formula	system	functional	remark	result
Ga-Zn-O in the amorphous phase (Ga:Zn at. ratio 1:5)	Zn atom (bonded to 3 O; 3.45 Å from the defect) at an O vacancy holding one H (charge -1; as H on metal; the missing O was bonded to 4 Zn; nearest metals Zn at 1.6 Å, Zn at 1.8 Å, Zn at 2.1 Å, Zn at 2.3 Å and Zn at 3.1 Å)	LAK on r2SCAN geometries	such values missed their lab check; a learned potential made the glass; it may ionize in a larger cell; metals trap two of the electrons, and in HSE06 such forms are almost never as stable as charge +1	quadrupole coupling C_Q of ⁶⁷Zn 50.9 MHz
non-crystalline In–Ga–Zn oxide with [In]:[Ga]:[Zn] = 2:1:2	Zn atom (bonded to 5 O; 2.53 Å from the defect) at interstitial H (charge +1; as a hydroxyl; nearest metals Zn at 2.5 Å, Zn at 2.6 Å, In at 2.8 Å, In at 2.8 Å and In at 3.2 Å)	DFT-r2SCAN	such values missed their lab check; a learned potential made the glass; includes a lasting rearrangement of the glass	quadrupole coupling C_Q of ⁶⁷Zn -12.9 MHz; field-gradient asymmetry η 0.84
Ga-Zn-O in the amorphous phase (Ga:Zn at. ratio 1:1)	Zn atom (bonded to 3 O and 1 H; to 4 O without the defect; 1.72 Å from the defect) at an O vacancy holding one H (charge -1; as H on metal; the missing O was bonded to 2 Ga and 1 Zn; nearest metals Ga at 1.2 Å, Ga at 1.8 Å, Zn at 2.1 Å, Ga at 3.4 Å and Ga at 3.7 Å)	LAK on r2SCAN geometries	such values missed their lab check; a learned potential made the glass; metals trap two of the electrons	quadrupole coupling C_Q of ⁶⁷Zn 16.0 MHz
non-crystalline In–Ga–Zn oxide with [In]:[Ga]:[Zn] = 1:1:4	Zn atom (bonded to 4 O and 1 H; to 4 O without the defect; 1.67 Å from the defect) at interstitial H (charge -1; as H on metal; nearest metals Zn at 1.6 Å, Zn at 1.7 Å, Ga at 3.0 Å, Ga at 3.1 Å and Zn at 3.6 Å)	LAK on r2SCAN geometries	such values missed their lab check; a learned potential made the glass; usually not the lowest form at this charge	quadrupole coupling C_Q of ⁶⁷Zn -15.6 MHz
non-crystalline In–Ga–Zn oxide with [In]:[Ga]:[Zn] = 5:1:6	Zn atom (bonded to 5 O; 3.87 Å from the defect) at interstitial H (charge +1; as a hydroxyl; nearest metals Zn at 2.2 Å, In at 2.5 Å, Zn at 2.5 Å, In at 2.5 Å and In at 2.6 Å)	HSE06 on r2SCAN geometries	such values missed their lab check; a learned potential made the glass; the sign means little, as η is near 1	quadrupole coupling C_Q of ⁶⁷Zn -20.2 MHz
amorphous In-Ga-Zn oxide (In:Ga:Zn = 1:3:6)	Zn atom (bonded to 4 O; 3.26 Å from the defect) at interstitial H (charge -1; as H on metal; nearest metals Zn at 1.7 Å, Ga at 1.9 Å, Zn at 2.1 Å, Ga at 2.4 Å and Zn at 2.9 Å)	HSE06 on r2SCAN geometries	such values missed their lab check; a learned potential made the glass; usually not the lowest form at this charge; the sign means little, as η is near 1	quadrupole coupling C_Q of ⁶⁷Zn 7.5 MHz
Ga-Zn-O in the amorphous phase (Ga:Zn at. ratio 2:1)	Zn atom (bonded to 4 O at 1.95 to 2.09 Å), non-defective cell, melt-quench realization 4	LAK on r2SCAN geometries	such values missed their lab check; a learned potential made the glass	quadrupole coupling C_Q of ⁶⁷Zn 13.4 MHz
non-crystalline In–Ga–Zn oxide with [In]:[Ga]:[Zn] = 1:3:2	Zn atom (bonded to 4 O; 2.59 Å from the defect) at interstitial H (charge +1; as a hydroxyl; nearest metals Zn at 2.4 Å, In at 2.5 Å, Zn at 2.6 Å, Ga at 2.8 Å and Zn at 3.5 Å)	HSE06 on r2SCAN geometries	such values missed their lab check; a learned potential made the glass	quadrupole coupling C_Q of ⁶⁷Zn -28.7 MHz
amorphous In-Zn oxide (In:Zn = 1:5)	Zn atom (bonded to 4 O; 3.79 Å from the defect) at interstitial H (charge -1; as H on metal; nearest metals Zn at 1.7 Å, Zn at 1.7 Å, Zn at 1.7 Å, Zn at 3.3 Å and Zn at 3.4 Å)	LAK on r2SCAN geometries	such values missed their lab check; a learned potential made the glass; usually not the lowest form at this charge	quadrupole coupling C_Q of ⁶⁷Zn 22.4 MHz
Ga-Zn-O in the amorphous phase (Ga:Zn at. ratio 1:2)	Zn atom (bonded to 4 O; 3.73 Å from the defect) at an O vacancy with one H 3.9 Å away (charge -1; as H on metal; the missing O was bonded to 1 Ga and 3 Zn; the metals nearest to the vacant site are Zn at 1.5 Å, Zn at 1.6 Å, Zn at 1.8 Å, Zn at 2.0 Å and Zn at 3.3 Å)	HSE06 on r2SCAN geometries	such values missed their lab check; a learned potential made the glass; metals trap two of the electrons, and in HSE06 such forms are almost never as stable as charge +1	quadrupole coupling C_Q of ⁶⁷Zn 12.3 MHz
amorphous In-Ga-Zn oxide (In:Ga:Zn = 1:4:1)	Zn atom (bonded to 4 O; 3.67 Å from the defect) at an O vacancy holding one H (charge -1; as H on metal; the missing O was bonded to 1 In, 1 Ga and 1 Zn; nearest metals Zn at 2.2 Å, Ga at 2.2 Å, In at 2.5 Å, Ga at 2.8 Å and Zn at 3.1 Å)	LAK on r2SCAN geometries	such values missed their lab check; a learned potential made the glass; it may ionize in a larger cell; metals trap two of the electrons, and in HSE06 such forms are almost never as stable as charge +1	quadrupole coupling C_Q of ⁶⁷Zn 24.3 MHz
non-crystalline In–Ga–Zn oxide with [In]:[Ga]:[Zn] = 1:2:1	Zn atom (bonded to 4 O; 3.20 Å from the defect) at interstitial H (charge -1; as a hydroxyl; nearest metals Zn at 2.2 Å, Ga at 2.2 Å, In at 2.7 Å, Zn at 2.8 Å and Ga at 3.1 Å)	HSE06 on r2SCAN geometries	such values missed their lab check; a learned potential made the glass; metals trap two of the electrons, and in HSE06 such forms are almost never as stable as charge +1	quadrupole coupling C_Q of ⁶⁷Zn 24.6 MHz
Ga-Zn-O in the amorphous phase (Ga:Zn at. ratio 5:1)	Zn atom (bonded to 4 O; 3.48 Å from the defect) at interstitial H (charge +1; as a hydroxyl; nearest metals Ga at 2.4 Å, Ga at 2.4 Å, Ga at 2.8 Å, Ga at 3.0 Å and Ga at 3.1 Å)	HSE06 on r2SCAN geometries	such values missed their lab check; a learned potential made the glass	quadrupole coupling C_Q of ⁶⁷Zn 36.2 MHz
amorphous In-Ga-Zn oxide (In:Ga:Zn = 3:2:1)	Zn atom (bonded to 4 O; 3.06 Å from the defect) at an O vacancy (charge 0; the missing O was bonded to 1 In, 2 Ga and 1 Zn; nearest metals In at 1.6 Å, Ga at 1.6 Å, Ga at 2.7 Å, Zn at 3.1 Å and Ga at 3.2 Å)	HSE06 on r2SCAN geometries	such values missed their lab check; a learned potential made the glass; the structure isn't a minimum in HSE06	quadrupole coupling C_Q of ⁶⁷Zn 39.0 MHz
non-crystalline In–Ga–Zn oxide with [In]:[Ga]:[Zn] = 2:1:3	Zn atom (bonded to 4 O; 3.90 Å from the defect) at interstitial H (charge -1; as H on metal; nearest metals Ga at 1.6 Å, In at 1.9 Å, Zn at 2.7 Å, Zn at 3.0 Å and Ga at 3.2 Å)	DFT-r2SCAN	such values missed their lab check; a learned potential made the glass; usually not the lowest form at this charge	quadrupole coupling C_Q of ⁶⁷Zn -19.9 MHz; field-gradient asymmetry η 0.21
In-Zn-O in the amorphous phase (In:Zn at. ratio 5:1)	Zn atom (bonded to 5 O; to 4 O without the defect; 3.47 Å from the defect) at interstitial H (charge -1; as a hydroxyl; nearest metals In at 2.6 Å, In at 2.7 Å, In at 2.7 Å, In at 3.0 Å and In at 3.1 Å)	LAK on r2SCAN geometries	such values missed their lab check; a learned potential made the glass; it may ionize in a larger cell; metals trap two of the electrons, and in HSE06 such forms are almost never as stable as charge +1; includes a lasting rearrangement of the glass	quadrupole coupling C_Q of ⁶⁷Zn 24.6 MHz
amorphous In-Ga-Zn oxide (In:Ga:Zn = 2:3:1)	Zn atom (bonded to 4 O at 1.91 to 1.97 Å), defect-free, quenched sample 7	LAK on r2SCAN geometries	such values missed their lab check; a learned potential made the glass; the sign means little, as η is near 1	quadrupole coupling C_Q of ⁶⁷Zn 15.8 MHz
amorphous In-Zn oxide (In:Zn = 1:1)	Zn atom (bonded to 5 O; 2.56 Å from the defect) at interstitial H (charge +1; as a hydroxyl; nearest metals Zn at 2.3 Å, Zn at 2.3 Å, Zn at 2.6 Å, In at 2.6 Å and In at 2.8 Å)	DFT-r2SCAN	such values missed their lab check; a learned potential made the glass	quadrupole coupling C_Q of ⁶⁷Zn 23.4 MHz; field-gradient asymmetry η 0.52
In-Zn-O in the amorphous phase (In:Zn at. ratio 1:2)	Zn atom (bonded to 4 O; 2.38 Å from the defect) at interstitial H (charge -1; as a hydroxyl; nearest metals Zn at 2.4 Å, Zn at 2.5 Å, In at 2.9 Å, Zn at 3.0 Å and In at 3.1 Å)	LAK on r2SCAN geometries	such values missed their lab check; a learned potential made the glass; it may ionize in a larger cell; metals trap two of the electrons, and in HSE06 such forms are almost never as stable as charge +1; includes a lasting rearrangement of the glass; the sign means little, as η is near 1	quadrupole coupling C_Q of ⁶⁷Zn 19.1 MHz
In-Zn-O in the amorphous phase (In:Zn at. ratio 1:3)	Zn atom (bonded to 4 O; 3.91 Å from the defect) at interstitial H (charge -1; as a hydroxyl; nearest metals In at 2.5 Å, Zn at 2.5 Å, Zn at 2.6 Å, Zn at 2.6 Å and Zn at 2.7 Å)	HSE06 on r2SCAN geometries	such values missed their lab check; a learned potential made the glass; it may ionize in a larger cell; metals trap two of the electrons, and in HSE06 such forms are almost never as stable as charge +1; includes a lasting rearrangement of the glass; the sign means little, as η is near 1	quadrupole coupling C_Q of ⁶⁷Zn -23.3 MHz
In-Zn-O in the amorphous phase (In:Zn at. ratio 2:1)	Zn atom (bonded to 4 O; 3.61 Å from the defect) (the higher in coupling of 2 such) at an O vacancy (charge 0; the missing O was bonded to 1 In and 3 Zn; nearest metals Zn at 1.9 Å, In at 2.2 Å, Zn at 2.3 Å, Zn at 2.3 Å and In at 3.3 Å)	LAK on r2SCAN geometries	such values missed their lab check; a learned potential made the glass; includes a lasting rearrangement of the glass	quadrupole coupling C_Q of ⁶⁷Zn 17.3 MHz
non-crystalline In–Ga–Zn oxide with [In]:[Ga]:[Zn] = 1:1:2	Zn atom (bonded to 4 O; 3.84 Å from the defect) at an O vacancy holding two H (charge 0; as two H on metals; the missing O was bonded to 1 In, 1 Ga and 2 Zn; nearest metals In at 2.1 Å, Zn at 2.1 Å, Zn at 2.1 Å, Ga at 2.5 Å and Zn at 3.4 Å)	DFT-r2SCAN	such values missed their lab check; a learned potential made the glass	quadrupole coupling C_Q of ⁶⁷Zn 21.2 MHz; field-gradient asymmetry η 0.61
a-InGaZnO4 (cooling rate 3 K/ps)	Zn atom (bonded to 4 O; 3.36 Å from the defect) at interstitial H (charge +1; as a hydroxyl; nearest metals Ga at 2.3 Å, Ga at 2.6 Å, In at 2.8 Å, Zn at 2.9 Å and In at 3.0 Å)	LAK on r2SCAN geometries	such values missed their lab check; a learned potential made the glass; includes a lasting rearrangement of the glass	quadrupole coupling C_Q of ⁶⁷Zn 36.2 MHz